First-principles data

Y3Pt4Ge2 (C2/m) by r²SCAN → density of electronic states at εF 0.43 per eV per atom
Sr2Pd3AuGe4 (P-4m2) by r²SCAN → density of electronic states at εF 0.43 per eV per atom